Computed values

Q: What does r²SCAN+U give for Ba6Y2Fe4O15 [P2/c]?
A: The formation energy from the elements is -2.77 eV atom⁻¹.

Task: estimate the r2SCAN result for Zr2BBr2 [#166].
Answer: electrical resistivity at 300 K 32.9 μΩ-cm

Task: estimate the r2SCAN result for TiSn2O4 [P42/mbc] (gap: own, wavelength: 589, thickness: 500).
Answer: calculated optical absorption edge minus bandgap 0.06 eV, calculated EP at the smallest direct gap 0.26 eV, RI at 589 nm 2.71 and birefringence at a wavelength of 589 nm 0.070

Q: What does r²SCAN+rVV10 give for cubic spinel CuIn5S8 (temperature: 300)?
A: The phonon thermal conductivity κph in the direction where it is highest, from the Boltzmann equation with r2SCAN at 300 K is 4.26 W m⁻¹ K⁻¹, the Tr(κL)/3 of the isotopically pure material at 300 K (BTE, r2SCAN functional) is 4.27 W m⁻¹ K⁻¹, the 4ph scattering rate Γ_4ph normalised by the total rate for heat-carrying modes at 300 K (BTE with r2SCAN force constants) is 10.2 %, the phonon mean free path at 50% cumulative lattice thermal conductivity at 300 K (BTE, r2SCAN) is 89.1 nm, the lattice contribution to the thermal conductivity along a at 300 K (Boltzmann transport, r2SCAN functional) is 4.26 W m⁻¹ K⁻¹ and the BTE-calculated b-direction phonon thermal conductivity κph at 300 K in r2SCAN is 4.26 W m⁻¹ K⁻¹.